Calculated properties

[RPBE + transition-state theory with a kT/h prefactor] an O dangling bond (backed by three Hf) near the interface of amorphous HfO2 on monolayer WS2, 1.8 Å into the amorphous HfO2 from interface 1, total charge 0, reaction: O-H + H′2 → O-H′ + HH′ (remark: one path at one site in one model; an end point may not be fully relaxed; more than one step, with one saddle converged; not checked against measurements): log10 of the zero-point-corrected forward rate per second (at 125 °C) = -0.3, log10 of the zero-point-corrected forward rate per second (at 400 °C) = 5.3
[HSE06 on r2SCAN geometries] amorphous phase of In-Ga-Zn-O with 3:1:1 cation stoichiometry, O atom (bonded to 1 In, 1 Ga and 2 Zn; 3.40 Å from the defect) at an O vacancy with one H 2.8 Å away (charge -1; as H on metal; the missing O was bonded to 3 In; the metals nearest to the vacant site are In at 1.6 Å, In at 1.8 Å, In at 2.3 Å, In at 3.2 Å and Ga at 3.6 Å) (remark: such values missed their lab check; a learned potential made the glass; it may ionize in a larger cell; metals trap two of the electrons, and in HSE06 such forms are almost never as stable as charge +1): quadrupole coupling C_Q of ¹⁷O = 2.42 MHz
[HSE06 on r2SCAN geometries] amorphous phase of In-Ga-Zn-O with 1:4:1 cation stoichiometry, O atom (bonded to 1 In, 1 Ga and 1 Zn; 3.35 Å from the defect) at interstitial H (charge -1; as a hydroxyl; nearest metals Ga at 2.4 Å, Ga at 2.4 Å, Ga at 2.5 Å, In at 2.6 Å and Ga at 2.8 Å) (remark: such values missed their lab check; a learned potential made the glass; metals trap two of the electrons, and in HSE06 such forms are almost never as stable as charge +1; includes a lasting rearrangement of the glass): quadrupole coupling C_Q of ¹⁷O = 3.42 MHz
[r2SCAN-D4//ωB97X-D3(BJ)] reaction of Mo(CH₃O)Cl₄ with CH₃OH to form Mo(CH₃O)₂Cl₃ and HCl in the gas phase (remark: the same calculation in ωB97M-V missed its lab check on transition metals' reaction enthalpies): reaction enthalpy at 298 K = -27.8 kJ/mol
[LC-ωPBE-D3(BJ)/SMD//B3LYP-D4] aqueous acid attack by H₃O⁺ on cluster-modeled MoO₃ (MoO₂(OH)-OMoO₂OH) with hydrolytic Mo-O bond rupture, 1 M etchant, +4 explicit H2O, hydrolytic cleavage (remark: this method missed its lab check; the metal has fewer neighbors than in many solids, so may react far more easily than its film; the metal may hold too few waters; ωB97M-V's barriers on metals are below measured ones; forms with a further bridge, which can be much lower, were left out): Gibbs energy barrier at 25 °C (largest rise from the reactants or any minimum reached first) = 48.2 kJ/mol, log10 of the Eyring rate per bond in s⁻¹ (25 °C, 1 mol/L of etchant) = 4.4
[ωB97M-V//ωB97X-D3(BJ)] reaction of BBr₃ with CH₃C(O)OH to form BBr₂OC(CH₃)(O) and HBr in the gas phase (remark: this method missed its lab check on activation energies): activation enthalpy at 298 K (from separated reactants, singlet path) = -26.8 kJ/mol
[r2SCAN+rVV10] hydroxylated monoclinic HfO₂ (001) facet with 7.6 μ-OH groups per nm², surface O atom (bonded to 2 Hf; accepting an H bond from N; 0.6 Å below the adsorbate-free surface's top heavy atom) beside reacted Zr(NMe2)4 (turned into C8H26N4Zr (with H2 from the slab, on O)), adsorbate coverage of 0.95 per nm² (remark: other products may be lower): shortest bond length O-Hf = 1.99 Å, longest bond length O-Hf = 2.06 Å, hydrogen-bond length from H to its acceptor (accepted from N) = 1.82 Å
[RPBE on r2SCAN geometries] (0001) face of α-quartz SiO₂, 9.7 geminal silanols per nm², modified by replacing OH with Cl (9.7 per nm²), recoil ejection of SiCl3 from the surface, entire SiCl₃ fragment knocked perpendicularly away from the surface, initially held by 1 Si–O bond with its Si atom 1.94 Å lower than the highest atom, lateral cell area 1.44 nm², 0 K (remark: not checked against measurements): frozen-atom removal energy (to take neutral SiCl3 far away with every atom frozen) = 3.89 eV
[LAK ΔSCF on r2SCAN geometries] amorphous phase of In-Ga-Zn-O with 2:1:2 cation stoichiometry, Ga atom (neighbours O at 1.84, 1.85, 1.86 and 1.98 Å; nearest metal In at 2.99 Å; 2.72 Å from the defect) at interstitial H (charge +1; as a hydroxyl; nearest metals In at 2.6 Å, In at 2.7 Å, Ga at 2.7 Å, In at 2.8 Å and In at 3.0 Å) (remark: not checked against measurements; a learned potential made the glass; without the cell's charged background, about 0.2 eV higher per unit of positive charge): core-level Ga 2p binding-energy shift (relative to its element's mean in the defect-free film) = 0.38 eV
[rev-vdW-DF2 in Quantum ESPRESSO on VASP's geometries] a parallel bilayer of GaSe in AbbA BccB stacking, at +4% biaxial strain, sites lettered from the bottom, anions in capitals (remark: not checked against measurements): electrostatic potential step (vacuum above minus below) = -12.6 mV
[r2SCAN ΔSCF on r2SCAN+rVV10 geometries] clean W(110) surface, surface W atom (bonded to H and 10 W; level with the adsorbate-free surface's top heavy atom; one of 2 alike) beside the adsorbed product of the step NH3 → NH2* + H* (NH3 dissociates at a bond to H), adsorbate coverage of 0.88 per nm² (remark: its lab check passed, but had no case like this; the product may have lower forms): core-level W 4f7/2 binding energy (from the Fermi level, calibrated to one measured line) = 31.17 eV, core-level W 4f7/2 binding-energy shift (relative to the substrate's own line) = -0.22 eV, initial-state part of the W 4f7/2 shift (relative to the substrate's own line) = -0.07 eV, final-state (screening) part of the W 4f7/2 shift (relative to the substrate's own line) = -0.15 eV
[PBE0-D3(BJ)/SMD//B3LYP-D4] cleavage of the Si–O bond in the Hf silicate model cluster SiF₃-OHf(OH)₃ by aqueous HF, 3 additional explicit water molecules, 1 M etchant, associative mechanism (remark: this method missed its lab check; in ωB97M-V/SMD it lies below a neighboring minimum, so is no barrier from that side; includes the metal's uptake of water; the metal may hold too few waters; forms with a further bridge, which can be much lower, were left out): Gibbs energy of the fourth transition state relative to the separated reactants (H transfer, 25 °C) = -39.8 kJ/mol
[r2SCAN + T-matrix and Boltzmann transport] B3 AlSb, Fe interstitial (Feᵢ), neutral defect with 2 unpaired electrons (remark: this method missed its lab check; leaves out scattering by the defect's spin or reorientation): lattice thermal conductivity at 300 K (1e17 defects/cm³) = 62.7 W/(m K), lattice thermal conductivity at 300 K (1e18 defects/cm³) = 61.7 W/(m K), lattice thermal conductivity at 300 K (1e19 defects/cm³) = 55.0 W/(m K), lattice thermal conductivity at 300 K (1e20 defects/cm³) = 34.0 W/(m K), lattice thermal conductivity at 300 K (1e21 defects/cm³) = 13.4 W/(m K)
[r2SCAN+rVV10] otherwise clean α phase of the c(4×4) reconstruction of GaAs(001), reaction H2(g) + Cl* → H* + HCl(g) (exchange with a surface group; the molecule's H atom bonds to the surface group's Cl atom, and the rest of the molecule stays on the surface) at a surface Ga atom, an adjacent As H-terminated, middle dimer in its block, cell 1.28 nm² (remark: not checked against measurements): activation barrier (from the adsorbed state) = 1.55 eV, transition-state energy (relative to the separated reactants) = 1.47 eV, reverse barrier (from the adsorbed products) = 0.58 eV, overall barrier (largest rise from any state to a later one, desorption included) = 1.55 eV
[r2SCAN + T-matrix and Boltzmann transport] zincblende ZnTe, substitutional P on the Zn site (PZn), 1E20 defects/cc, defect charge +1, free-carrier scattering off (remark: this method missed its lab check on dopants that give free carriers): mean phonon-defect scattering rate from the mass change alone (0.5 THz) = 0.0065 ns⁻¹, mean phonon-defect scattering rate from the mass change alone (1 THz) = 0.16 ns⁻¹, mean phonon-defect scattering rate from the mass change alone (1.5 THz) = 2.1 ns⁻¹, mean phonon-defect scattering rate from the mass change alone (2 THz) = 8.2 ns⁻¹
[HSE06-D3(BJ)//r2SCAN+rVV10] otherwise clean Si(111)-2×2 with adatoms, reaction Br* + H* → HBr(g) (recombinative desorption) at an adatom and the nearest rest atom (Ge-Br and Ge-H), simulation cell of area 1.54 nm² (remark: r2SCAN+rVV10 missed its lab check on barriers; no saddle was found): activation barrier = 1.94 eV
[PBEsol on r2SCAN+rVV10 geometries] perovskite BaZrO3 with 1 In for Zr and 1 F for O in 8 formula units, lowest arrangement found, stress-free, space group Pm, pseudocubic axes a ≤ b ≤ c (remark: not checked against measurements; its symmetry isn't settled): mean Born effective charge of F along a = -1.34 e, mean Born effective charge of F along b = -1.36 e, mean Born effective charge of F along c = -2.40 e
[r²SCAN] reduced-density amorphous InGaZnO₄ (ρ = 4.75 g cm⁻³), In atom (neighbours O at 2.00, 2.06, 2.12 and 2.13 Å; nearest metal In at 3.20 Å; 2.42 Å from the defect) at an O vacancy holding one H (charge 0; as H on metal; the missing O was bonded to 3 In; nearest metals In at 2.2 Å, In at 2.3 Å, In at 2.4 Å, Zn at 3.2 Å and In at 3.7 Å) (remark: a learned potential made the glass; it may ionize in a larger cell; this form is never the stable one in HSE06): net s spin on the atom (in its PAW sphere) = -0.002 electrons, net p spin on the atom (in its PAW sphere) = -0.005 electrons, net d spin on the atom (in its PAW sphere) = 0.003 electrons
[HSE06] α-Al₂O₃ (R-3c), Ge–O defect pair (Ge_Al–Oᵢ), charge 0, spin 1/2, about C1 symmetry, nucleus: Al with 7 O at 1.87 to 2.12 Å, 2.01 Å from the atom with the most spin (remark: this charge is never the stable one): quadrupole coupling eQVzz/h of ²⁷Al = -2.27 MHz, field-gradient asymmetry η = 0.58, net spin on the atom (in its Voronoi cell) = -0.007 electrons, net s spin on the atom (in its PAW sphere) = -0.003 electrons, net p spin on the atom (in its PAW sphere) = -0.003 electrons, net d spin on the atom (in its PAW sphere) = -0.001 electrons
[HISS] diamond cubic Si, Au–Se defect pair (AuSi–SeSi), net spin moment: 1 μB for charge 0, 0 μB for charge -1 (remark: such values missed their lab check): vertical emission energy if radiative (electron capture at charge 0) = 0.09 eV, vertical photoionization energy (electron release from charge -1) = 0.40 eV, vertical emission energy if radiative (hole capture at charge -1) = 1.02 eV, vertical photoionization energy (hole release from charge 0) = 1.33 eV
[LDA] antipolar Pbca phase of ZrO₂ with Zn and Mo substituted on 3.12% and 3.12% of the cation sites, respectively, zero pressure, one Zr₃₀ZnMoO₆₄ SQS (remark: not checked against measurements): energy relative to the polar Pca21 phase = -13.3 meV per formula unit
[r2SCAN-D4/SMD//B3LYP-D4] oxidation of the Ge-Ge bond in the GeH(GeH₃)₂-GeH₃ cluster (a model for germanium) by CH3C(O)OOH in the presence of HF in aqueous medium, one-step oxidation mechanism, with 3 additional explicit waters, etchant as a preformed complex at 1 M (remark: this method missed its lab check; the change with temperature is unreliable; another saddle is lower in this method; B3LYP-D4 and ωB97M-V disagree, so the saddle may be misplaced; ωB97M-V's barriers for Ge and SiGe are far above those from measured etch rates): log10 of the Eyring rate per bond in s⁻¹ (80 °C, 1 mol/L of preassociated etchant) = -2.4
[r²SCAN] amorphous phase of In-Ga-Zn-O with 3:2:1 cation stoichiometry, In atom (with a share of the trapped electrons; neighbours O at 2.16, 2.16, 2.20 and 2.29 Å; nearest metal Ga at 2.91 Å; 1.46 Å from the defect) at an O vacancy (charge 0; the missing O was bonded to 2 In and 1 Ga; nearest metals In at 1.5 Å, In at 1.8 Å, Ga at 2.2 Å, In at 3.6 Å and Ga at 3.7 Å) (remark: not checked against measurements; a learned potential made the glass; the structure isn't a minimum in HSE06; with the core hole its sign may differ): initial-state In 1s binding-energy shift (relative to its element's mean in the defect-free film) = 0.31 eV, initial-state In 1s binding-energy shift (relative to the same atom without the defect) = 0.80 eV
[r²SCAN] bixbyite In₂O₃ (Ia-3), Si–Si defect pair (SiIn–SiIn), charge +2, C1 symmetry, local vibrational mode: the 3rd highest of 8 found about its light atoms (remark: its lab check passed, but had no case like this; further local modes may be missing): harmonic wavenumber = 800 cm-1, harmonic wavenumber (³⁰Si in place of ²⁸Si at both of the defect's Si) = 791 cm-1
[rev-vdW-DF2] GaN(10-10), clean surface, band of the Hf-N stretch of N bonded to two C and Hf (mixed with the rock of CH3 bonded to N; one mode per cell) at the reacting site after the step Hf(NMe2)4 → Hf(NMe2)3* + NMe2*, simulation cell of 1.0 nm² (remark: not checked against measurements; the product may have lower forms): infrared intensity (per cell, field normal to the surface) = 17 km/mol
[r²SCAN] amorphous In-Ga oxide (In:Ga = 2:1), O atom (bonded to 2 In and 2 Ga; to 2 In and 1 Ga without the defect; 3.14 Å from the defect) at interstitial H (charge -1; as a hydroxyl; nearest metals Ga at 2.4 Å, In at 2.5 Å, In at 2.7 Å, In at 2.7 Å and In at 2.8 Å) (remark: not checked against measurements; a learned potential made the glass; metals trap two of the electrons, and in HSE06 such forms are almost never as stable as charge +1; without the cell's charged background, about 0.2 eV higher per unit of positive charge; with the core hole its sign may differ): initial-state O 1s binding-energy shift (relative to its element's mean in the defect-free film) = -0.34 eV, initial-state O 1s binding-energy shift (relative to the same atom without the defect) = -0.33 eV
[r2SCAN+rVV10] rhombohedral Bi2Te3 (R-3m), interstitial Mn: distance from the Mn atom to its nearest neighbour, Te (charge +2) = 2.88 Å
[r2SCAN ΔSCF] amorphous In-Ga-Zn oxide (In:Ga:Zn = 5:1:6), metal with a share of the trapped electrons at an O vacancy holding one H (charge -1; with two electrons trapped on metals) (remark: not checked against measurements; a learned potential made the glass; without the cell's charged background, about 0.2 eV higher per unit of positive charge; most sites may ionize in a larger cell; some sites aren't minima in HSE06; some sites include a lasting rearrangement of the glass; most sites are probably less stable than at charge +1): core-level In 3d binding-energy shift (relative to its element's mean in the defect-free film, mean over 29 sites where that is In) = -0.36 eV, core-level In 3d binding-energy shift (relative to its element's mean in the defect-free film, lowest of 29 sites where that is In) = -0.96 eV, core-level In 3d binding-energy shift (relative to its element's mean in the defect-free film, highest of 29 sites where that is In) = 0.20 eV, core-level In 3d binding-energy shift (relative to its element's mean in the defect-free film, mean over the 10 sites where it's bonded to 3 O) = -0.31 eV, core-level In 3d binding-energy shift (relative to its element's mean in the defect-free film, mean over the 5 sites where it's bonded to 3 O and 1 H) = -0.40 eV, core-level In 3d binding-energy shift (relative to its element's mean in the defect-free film, mean over the 11 sites where it's bonded to 4 O) = -0.39 eV
[ωB97M-V//ωB97X-D3(BJ)] an intermediate of the gas-phase reaction CoCp2 + Si(OH)3(Si(OH)3) → Co(Si(OH)3)Cp + Si(OH)3(cyclo[CHCHCHCHCH]), doublet, whose only reacting bonds are the old Co-C and the new Co-Si; second reactant: a molecular model of an oxygen vacancy, which is an Si-Si bond; surface modeled: silica (remark: not checked against measurements): enthalpy at 298 K relative to the separated reactants = 39.5 kJ/mol
[r2SCAN+rVV10] vacancy-compensated Ag-doped HfO₂ in the antipolar Pbca structure, 6.25% Ag on cation sites, 4.69% V_O on O sites, zero pressure, one Hf₃₀Ag₂O₆₁ SQS: mean Bader charge of Ag = 0.64 e, mean Bader charge of Hf = 2.72 e, mean Bader charge of O = -1.36 e
[HSE06 ΔSCF on r2SCAN geometries] MgO (Fm-3m), B–Ga defect pair (BMg–GaMg), charge +2, atom: O with 1 B at 1.41 Å and 4 Mg at 2.18 to 2.24 Å, 1.4 Å from the defect (remark: such values missed their lab check): core-level O 1s binding-energy shift (relative to the perfect crystal) = 2.67 eV
[harmonic transition-state theory on optB88-vdW//rev-vdW-DF2] elementary step Rh(acac)* + O* → Rh(CH₃C(O)CHC(CH₂)O)* + OH* on the Rh(100) surface, acac: acetylacetonate (remark: the same calculation in rev-vdW-DF2 missed its lab check on barriers): log10 of the forward rate constant in s⁻¹ (200 °C, per site at unit coverages) = 1.9, log10 of the forward rate constant in s⁻¹ (300 °C, per site at unit coverages) = 3.8, log10 of the forward rate constant in s⁻¹ (400 °C, per site at unit coverages) = 5.1, log10 of the backward rate constant in s⁻¹ (300 °C, per site at unit coverages) = 0.9